Relaxed structures from a DFT study of the ligand transfer F* + SiCl4 → Cl* + SiFCl3, which hands Cl to the added Ga atom (originally bonded to 6 F) on GaF3(01-12) with one added GaF3 unit

They can include metastable forms and reference structures, such as a clean host or a free molecule. Learned potentials proposed many of the starting structures, and made any amorphous part.

A slab (Cl4F147Ga49Si), relaxed in r2SCAN+rVV10 with the first 56 atoms held:
201
Lattice="14.2072 0 0 0.9766 14.1736 0 0 0 30" pbc="T T F"
F 6.819 0.623 6
F 13.922 0.623 6
F 3.511 4.167 6.001
F 10.614 4.166 6
F 7.306 7.71 6
F 14.411 7.71 6
F 3.999 11.253 6
F 11.103 11.253 6
F 2.131 0.551 7.268
F 9.235 0.551 7.268
F 4.355 1.89 7.332
F 11.459 1.89 7.331
F 5.927 4.095 7.269
F 13.031 4.095 7.268
F 1.047 5.433 7.332
F 8.151 5.433 7.331
F 2.62 7.638 7.269
F 9.723 7.638 7.268
F 4.843 8.977 7.332
F 11.947 8.977 7.331
F 6.415 11.182 7.269
F 13.519 11.181 7.269
F 1.536 12.52 7.332
F 8.639 12.52 7.331
Ga 0.254 0.226 7.605
Ga 7.357 0.226 7.605
Ga 4.05 3.77 7.606
Ga 11.153 3.77 7.605
Ga 0.742 7.313 7.606
Ga 7.846 7.313 7.605
Ga 4.538 10.857 7.606
Ga 11.642 10.857 7.605
Ga 3.792 0.278 8.02
Ga 10.896 0.278 8.02
Ga 0.484 3.821 8.02
Ga 7.588 3.821 8.02
Ga 4.28 7.365 8.02
Ga 11.384 7.365 8.02
Ga 0.973 10.908 8.02
Ga 8.076 10.908 8.02
F 7.137 2.047 8.249
F 14.241 2.047 8.249
F 2.252 3.317 8.225
F 9.355 3.317 8.225
F 3.829 5.591 8.25
F 10.933 5.591 8.249
F 6.048 6.86 8.226
F 13.151 6.86 8.225
F 7.626 9.134 8.249
F 14.729 9.134 8.25
F 2.74 10.403 8.226
F 9.844 10.403 8.225
F 4.318 12.678 8.249
F 11.421 12.678 8.249
F 6.536 13.947 8.225
F 13.639 13.947 8.225
F 4.572 3.45 9.467
F 11.67 3.443 9.464
F 1.251 6.99 9.477
F 8.352 6.994 9.466
F 5.071 10.529 9.458
F 12.145 10.559 9.496
F 1.751 14.075 9.464
F 8.835 14.101 9.493
F 3.423 0.885 9.709
F 10.529 0.864 9.716
F 7.211 4.42 9.709
F 14.322 4.403 9.715
F 3.934 7.968 9.713
F 11.003 7.983 9.692
F 7.716 11.513 9.711
F 14.787 11.525 9.694
F 2.958 11.516 10.808
F 5.771 0.899 10.903
F 12.875 0.883 10.87
F 1.013 2.223 10.899
F 8.112 2.243 10.91
F 2.461 4.414 10.861
F 9.562 4.434 10.861
F 4.84 5.783 10.884
F 11.909 5.774 10.852
F 6.265 7.999 10.909
F 13.369 7.954 10.925
F 1.515 9.312 10.86
F 8.6 9.334 10.873
F 10.066 11.531 10.92
F 5.299 12.875 10.866
F 12.416 12.863 10.924
Ga 0.464 0.45 11.221
Ga 4.266 4.012 11.221
Ga 11.365 4.003 11.219
Ga 8.061 7.558 11.225
Ga 4.754 11.097 11.205
Ga 7.573 0.468 11.277
Ga 0.983 7.527 11.25
Ga 11.868 11.092 11.289
Ga 11.602 7.553 11.434
Ga 1.212 11.09 11.424
Ga 4.023 0.474 11.475
Ga 11.127 0.468 11.49
Ga 0.719 3.997 11.489
Ga 7.815 4.023 11.474
Ga 4.524 7.558 11.491
Ga 8.311 11.109 11.481
F 2.215 0.034 11.816
F 9.328 0.038 11.84
F 3.725 2.302 11.842
F 10.825 2.301 11.833
F 6.01 3.595 11.836
F 13.112 3.578 11.824
F 0.423 5.809 11.846
F 7.507 5.853 11.836
F 2.747 7.077 11.795
F 9.793 7.118 11.786
F 4.212 9.391 11.839
F 11.3 9.368 11.816
F 13.638 10.643 11.827
F 6.496 10.681 11.822
F 0.922 12.916 11.834
F 7.996 12.927 11.85
F 0.093 1.036 13.021
F 11.005 4.631 13.001
F 3.885 4.652 12.991
F 0.767 8.085 13.011
F 7.806 8.196 13.032
F 4.379 11.742 12.975
F 7.247 1.058 13.069
F 11.584 11.658 13.087
F 4.533 0.125 13.234
F 11.665 0.177 13.245
F 1.259 3.638 13.246
F 8.369 3.709 13.225
F 11.903 7.141 13.212
F 8.832 10.762 13.234
F 1.844 10.854 13.16
F 5.035 7.243 13.268
F 12.276 9.434 14.34
F 2.429 0.98 14.398
F 13.379 4.5 14.431
F 6.25 4.614 14.433
F 8.685 6.015 14.409
F 6.74 11.674 14.44
F 13.916 11.82 14.41
F 9.556 1.094 14.494
F 11.937 2.44 14.513
F 4.82 2.451 14.487
F 1.692 5.927 14.487
F 5.337 9.536 14.496
F 9.115 13.078 14.505
F 2.965 8.199 14.559
Ga 0.638 0.722 14.731
Ga 11.576 4.241 14.694
Ga 4.455 4.255 14.681
Ga 4.942 11.325 14.664
Ga 7.774 0.695 14.828
Ga 1.209 7.697 14.831
Ga 8.273 7.78 14.751
F 13.689 7.035 14.923
F 14.785 9.532 14.936
Ga 12.116 11.277 14.856
F 2.003 13.063 14.886
Ga 11.959 7.702 15.041
Ga 1.42 11.258 14.972
Ga 4.229 0.678 15.072
Ga 11.336 0.687 15.102
Ga 0.987 4.233 15.093
Ga 8.062 4.266 15.053
Ga 4.765 7.773 15.133
F 10.097 8.05 15.098
Ga 8.546 11.327 15.08
F 3.256 10.85 15.325
F 6.052 0.246 15.354
F 13.206 0.279 15.42
F 7.517 2.464 15.369
F 2.832 3.77 15.41
F 9.919 3.823 15.38
F 6.624 7.306 15.391
F 8.042 9.479 15.413
F 10.357 10.857 15.358
F 4.757 12.978 15.437
F 11.835 13.052 15.37
F 0.539 2.383 15.494
F 4.304 5.925 15.464
F 11.467 5.902 15.536
F 12.817 10.785 16.526
F 3.804 1.204 16.678
F 11.067 1.217 16.749
F 0.57 4.834 16.675
F 7.752 4.886 16.653
F 1.062 8.062 16.702
F 12.517 8.311 16.711
F 8.137 11.848 16.704
F 4.5 8.351 16.754
F 1.104 10.977 16.782
Ga 14.054 9.483 17.184
Cl 8.118 0.636 17.448
F 10.725 12.337 17.752
Si 9.975 13.372 18.655
Cl 13.995 9.499 19.279
Cl 10.325 0.145 19.817
Cl 8.558 12.488 19.753
